DFT results

Calculations on a Cu–Y defect pair (Cu_{i}–Y_{Hf}) in baddeleyite-type HfO2 (charge +1, spin 1/2, about C1 symmetry, nucleus: Cu with 4 O at 1.90 to 1.92 Å and 2 Hf at 2.55 Å, part of the defect and with the most spin) with DD-PBE0 on HSE06 geometries (remark: not checked against measurements) yield an e²Qq/h for ⁶³Cu of 13.9 MHz.